orthorhombic NbO4Ti (No. 65), (100) facet, thickness t = 9.9 Å by vdW-DF => near-Fermi-level density of states (DOS, window half-width ≈ 0.2 eV) 0.411 states/eV per atom